Simulation summary

PBEsol on HSE06 geometries run on 2H-AlN, B_Al–Mg_Al, charge 0, spin 1/2, about Cs symmetry, nucleus: N with 1 B at 1.47 Å, 2 Al at 1.90 to 1.91 Å and 1 Mg at 2.12 Å, 3.26 Å from the atom with the most spin finished: isotropic ¹⁴N hyperfine coupling a = 1.73 MHz, axial ¹⁴N hyperfine coupling b (A∥ = a + 2b) = 1.84 MHz, net spin on the atom (in its Voronoi cell) = 0.035 electrons